transition-state theory on RPBE//r2SCAN+rVV10 predicts that the ligand transfer F* + AlCl(CH3)2 → CH3* + AlFCl(CH3), which hands CH3 to a top Zr atom (originally bonded to 5 F and 3 O; already with 2 CH3 in place of as many F) on fluorine-terminated m-ZrO2(-111) with a F surface density of 18.0 nm⁻² (1.33 nm² cell) (remark: r2SCAN+rVV10 missed its lab check on barriers; a higher saddle may lie on the way; a surface atom is also pulled from its site; the barrier may be largely the molecule's release from another site; the starting surface has a lower form; the surface is metastable, as it has a lower form) has a log10(rate/s⁻¹) per free site, from the gas at 1 Torr and 150 °C of -10.2, a log10(rate/s⁻¹) per free site, from the gas at 1 Torr and 250 °C of -8.4 and a log10(rate/s⁻¹) per free site, from the gas at 1 Torr and 350 °C of -7.1.
PBEsol on rescaled r2SCAN geometries gives a freestanding 0.96-nm-diameter nanowire oriented along the [100] direction of cubic trimolybdenum silicide (space group #223) (24 atoms per repeat, as Mo18Si6) a Fermi-level DOS per atom of 0.920 states/(eV atom).
PBE0-D3(BJ)//ωB97X-D3(BJ) predicts that gaseous VCpF⁺ (triplet, cation of: (cyclopentadienyl)fluorovanadium) (remark: the singlet is spin-contaminated, so the true gap is probably about twice this) has a singlet–triplet splitting ΔEST (singlet minus triplet, no ZPE) of 0.31 eV.
r2SCAN+rVV10 predicts that Pca2₁ HfO2 with 12.5% Ti on the cation sites ((001) film at -2% biaxial strain, one quasi-random Hf28Ti4O64 cell, uniform polarization reversal through the tetragonal structure) (remark: not checked against measurements; the tetragonal structure is distorted) has a barrier height for polarization switching of 97.2 meV per formula unit, a ΔE between final and initial polarization states, E_final − E_initial, with dopants kept on their original sites of 1.9 meV per formula unit and a spontaneous polarisation along c, taken as half the switched charge of 62.9 μC cm⁻².
transition-state theory on RPBE//r2SCAN+rVV10 predicts that the reaction O-H* + BCl3 → O-BCl2* + HCl (first ligand exchange) on hydroxylated monoclinic HfO2(001), with 7.6 bridging OH per nm² (1.06 nm² cell) (remark: r2SCAN+rVV10 missed its lab check on barriers; a higher saddle may lie on the way; a lower path may exist) has a log10 of the first-order rate constant in s⁻¹ for barrier crossing from the adsorbed state at 100 °C of 2.3, a log10 of the first-order rate constant in s⁻¹ for barrier crossing from the adsorbed state at 200 °C of 4.7, a log10 of the first-order rate constant in s⁻¹ for barrier crossing from the adsorbed state at 300 °C of 6.3 and a log10 of the first-order rate constant in s⁻¹ for barrier crossing from the adsorbed state at 400 °C of 7.4.
HISS predicts that O_{N}-V_{N} in beta-silicon nitride (space group #176) (on the N site with 3 Si neighbours at a mean 1.73 Å and the N site with 3 Si neighbours at a mean 1.74 Å, net spin 0 μB at charge +2 and 1 μB at charge +1, in a metastable form at charge +1) (remark: one charge is never the lowest (negative U); the pair isn't bound at some charges) has a mass-weighted structural difference ΔQ = (Σ mi ΔR_i²)^½ between charge states +2 and +1 of 1.91 amu^½ Å and a largest atomic displacement between the +2 and +1 charge states of 0.18 Å.
HSE06 hybrid DFT gives interstitial H in amorphous In-Ti oxide (In:Ti = 5:1) (155-atom sample no. 2) (remark: a learned potential made the glass; not checked against measurements; the RPA puts such levels lower in energy) an E_CBM − ε(+1/-1) for the lowest-energy site at each q (hydride only at q = -1) of -1.00 eV and a depth of the thermodynamic transition level ε(+1/-1) below the CBM, using the most stable site for each charge of -0.47 eV.
rev-vdW-DF2 predicts that an ordered monolayer of the thiol C6H6S (R-SH → RS* + ½ H2, R = phenyl) on pristine Ti(0001) (3.85 molecules per nm², 2 per cell) (remark: this kind of calculation missed its lab check; r2SCAN+rVV10's magnetism here may be an artefact; a ring has leant over, and binds through its carbons; a packing with broken molecules is lower, so the layer may not last; without spin, though the layer may be magnetic) has a coating thickness t (highest atom of the surface before coating to highest atom of the monolayer, H ignored) of 4.1 Å.
rev-vdW-DF2//r2SCAN+rVV10 gives the reaction Al* + 3 HCl(g) + DME(g) → Al vacancy holding 3 H + AlCl3(DME)(g) (DME = 1,2-dimethoxyethane) at a top Al atom (originally bonded to 3 O) on Al2O3(0001) (α phase, bare surface) (1.37 nm² cell) (remark: not checked against measurements) an overall reaction energy per atom removed of -2.51 eV.
HSE06 hybrid DFT gives Mn on Al's site in InAlP2 (space group P-4m2) (remark: less sure for a partly filled d or f shell; this method missed its lab check) a (0/-1) level relative to the valence band maximum of 0.32 eV and a (0/-1) level's depth below the conduction band minimum of 1.95 eV.
HISS gives an ordinary bond between two As atoms in the near-interface region of Al2O3 on (001)-oriented, As-terminated GaAs (1.5 Å into the GaAs from interface 2, the lower As-terminated (001) face of GaAs against Al2O3, at a site bonded to 1 Al + 1 As + 2 Ga, Fermi level at the VBM of GaAs) (remark: one site in one model; a charge may be bound only by the small cell; not checked against measurements) a formation energy of the -1 charge state from the as-built neutral site of 1.51 eV.
RPBE//rev-vdW-DF2 predicts that the reaction SiI2OCH3* → CH3O* + SiI2* on Si-terminated ZrSi2(021) (axes c < a < b) (remark: not checked against measurements) has a surface reaction energy ΔE, each adsorbate in its own cell of -0.33 eV.
rev-vdW-DF2 gives solid Ga2(C5H10N)2(Me)4 (C5H10N has SMILES [NH-]C1CCCC1) (molecular crystal, space group P21, hypothetical packing copied from the Al analogue) an average Ga-C bond distance of 1.983 Å, an average Ga-N bond distance of 2.034 Å, a shortest non-bonded C...H distance between molecules of 2.59 Å, a shortest intermolecular H···H distance of 2.16 Å and a shortest non-bonded N...C distance between molecules of 3.62 Å.
HSE06 hybrid DFT gives defect complex of an oxygen vacancy and an added selenium atom near the a-Al2O3/a-InGaZnO4 heterointerface (0.2 Å into the amorphous InGaZnO4 from interface 1) (remark: one site in one model; the passivant doesn't stay bonded at the defect; its depth differs with its charge) a total spin moment in charge state +6 of 0.00 Bohr magnetons, a d_min of the Se atom (bond to O, q = +6) of 1.705 Å and an atomic charge of Se in the intrinsic atomic orbital basis, charge state +6 of 1.70 e.
ωB97X-D3(BJ) gives the protolysis reaction WBr5(g) + (CH3)2NNH2(g) → W(CH3N(CH3)NH)Br4(g) + HBr(g) a distance between the newly bonded W and N atoms in the first product of 1.88 Å, a MBO(W–N) for the new bond in the first product of 1.75, a first product's Hirshfeld charge on tungsten of 0.44 e, a new H–Br bond length in the second product of 1.42 Å and a Mayer bond order between the newly bonded H and Br atoms in the second product of 0.99.
DFT (PBEsol) predicts that cluster of 5 Nb atoms on Pt(111) (lowest form found, unreacted with the surface) (remark: the same calculation in r2SCAN+rVV10 missed its lab check; the program warned about an electronic state) has a per-atom atomisation energy of the adsorbed cluster into gas-phase atoms, leaving the clean slab of 7.33 eV.
ωB97X-D3(BJ) gives the gas-phase ligand-exchange reaction SiBr(CH3)3 + Al(CH3)3 → Si(CH3)4 + Al(CH3)2Br a distance between the newly bonded Si and C atoms in the first product of 1.88 Å, a MBO(Si–C) for the new bond in the first product of 1.12, a first product's Hirshfeld charge on silicon of 0.39 e, a new Al–Br bond length in the second product of 2.27 Å, a Mayer bond order between the newly bonded Al and Br atoms in the second product of 1.12 and a Hirshfeld charge of the aluminum atom in the second product of 0.55 e.
r2SCAN+rVV10 gives the band of the symmetric N-C stretch of CH3 bonded to N (one mode per cell) at the reacting site before the step O-H* + (O)2Hf(C5H5)(NMe2)* → (O)3Hf(C5H5)* + HNMe2 (earlier: HfCp(NMe2)3 binds at O-H and loses NMe2 as HNMe2, then the grafted group loses NMe2 as HNMe2 to another O-H) on amorphous SiO2 surface carrying 4.1 × 10¹⁴ OH/cm² (1.5 nm² cell) (remark: one small patch, and a learned potential made the glass) an average length of the stretching bonds of 1.454 Å, a longitudinal Cartesian force constant between the bonded atoms of 19.8 eV/Å² and a band composition (share of the assigned motion) of 56 %.
PBEsol on HSE06 geometries gives Y on Al's site next to a vacancy of Al in wurtzite AlN (space group P63mc) (charge -1, spin 1, about Cs symmetry, nucleus: Al with 4 N at 1.87 to 1.89 Å, 1.88 Å from the atom with the most spin, mean of 2 alike) (remark: the sign means little, as η is near 1) an aluminum-27 nuclear quadrupole coupling eQV_zz/h of 2.78 MHz.
LAK on r2SCAN geometries gives an In atom (bonded to 5 O; to 6 O without the defect; 2.23 Å from the defect) at an O vacancy (charge 0; the missing O was bonded to 4 In; nearest metals In at 1.6 Å, In at 2.2 Å, In at 2.2 Å, In at 2.6 Å and In at 3.6 Å) in a-InGaO (In:Ga = 2:1) (remark: such values missed their lab check, which had only other elements; a learned potential made the glass) a ¹¹⁵In C_Q of 244 MHz.
transition-state theory on RPBE predicts that a lone Os ad-atom on Ni(100) (remark: the same calculation in r2SCAN+rVV10 missed its lab check on barriers) has a site-to-site jump frequency per path along the easiest direction at 25 °C of 5.7e-07 s⁻¹, a site-to-site jump frequency per path along the easiest direction at 100 °C of 0.0032 s⁻¹, a site-to-site jump frequency per path along the easiest direction at 250 °C of 60 s⁻¹ and a site-to-site jump frequency per path along the easiest direction at 400 °C of 14000 s⁻¹.
PBEsol + spin-orbit coupling + Landauer transport gives Ru at the Σ3 (111)[1-10] symmetric tilt grain boundary (coherent twin) in fcc Ir (substituting for Ir, 5.21 solute atoms per nm²) (remark: the same calculation in r2SCAN missed its lab check on pure metals' clean boundaries; the solute hardly binds there; the solute's site lies off the boundary plane; may not be converged) an added area-specific resistance vs. the undoped boundary of 0.035 fΩ m², a specific resistance of 0.172 fΩ m², an electron reflection coefficient R (mean) of 23.8 % and a Landauer conductance per unit cross-sectional area of 1.382 ×10¹⁵ S/m².
rev-vdW-DF2 gives the reaction Rh(acac)(cod)* → Rh(cyclo[CH2CH2CHCHCH2CHCHCH])(acac)* + H* on Rh(211) precovered with 5.6 CH3 per nm² (1.78 nm² cell, acac: acetylacetonate, cod: 1,5-cyclooctadiene) (remark: this method missed its lab check on clean surfaces' barriers; the clean surface was searched harder than the layer; it binds differently on the clean surface) a coverage-induced shift of the transition-state energy from its clean-surface value, both relative to the gas phase of 3.24 eV.
LAK on r2SCAN geometries gives a Ga atom (bonded to 4 O at 1.82 to 1.86 Å) (the lower in coupling of 2 such) in Ga2O3 in the amorphous state (defect-free, quenched sample 6) (remark: such values missed their lab check; a learned potential made the glass) a C_Q(⁷¹Ga) of -11.6 MHz.